Calculated properties

WMo2Se2S4 in Cmcm
functional: a model fitted to full electron-phonon transport (PBEsol, on bands fitted to HSE06's)
peak directionally averaged thermoelectric power factor for holes, predicted by a model fit to full matrix elements: 33 μW/(cm K²)

ordered MoSe0.5S1.5 in P3m1
functional: a model fitted to full electron-phonon transport (PBEsol, on bands fitted to HSE06's)
peak directionally averaged thermoelectric power factor for holes, predicted by a model fit to full matrix elements: 18 μW/(cm K²)

c-BP, carriers: both
functional: a model fitted to full electron-phonon transport (PBEsol, on bands fitted to HSE06's, with spin-orbit coupling)
peak directionally averaged thermoelectric power factor for holes, predicted by a model fit to full matrix elements: 120 μW/(cm K²)

LiAl3GeSb2 in P3m1, carriers: holes
functional: a model fitted to full electron-phonon transport (PBEsol, on bands fitted to HSE06's, with spin-orbit coupling)
peak directionally averaged thermoelectric power factor for holes, predicted by a model fit to full matrix elements: 21 μW/(cm K²)

ZrPtSi in F-43m, carriers: holes
functional: a model fitted to full electron-phonon transport (PBEsol, on bands fitted to HSE06's, with spin-orbit coupling)
peak directionally averaged thermoelectric power factor for holes, predicted by a model fit to full matrix elements: 24 μW/(cm K²)

HgBeTe2 in I-42d, carriers: holes
functional: a model fitted to full electron-phonon transport (PBEsol, on bands fitted to HSE06's, with spin-orbit coupling)
peak directionally averaged thermoelectric power factor for holes, predicted by a model fit to full matrix elements: 16 μW/(cm K²)

MgBe3Te4 in I-42m, carriers: holes
functional: a model fitted to full electron-phonon transport (PBEsol, on bands fitted to HSE06's, with spin-orbit coupling)
peak directionally averaged thermoelectric power factor for holes, predicted by a model fit to full matrix elements: 13 μW/(cm K²)

ordered GaSiAsTe0.5Se0.5 in P3m1, carriers: holes
functional: a model fitted to full electron-phonon transport (PBEsol, on bands fitted to HSE06's, with spin-orbit coupling)
peak directionally averaged thermoelectric power factor for holes, predicted by a model fit to full matrix elements: 7.7 μW/(cm K²)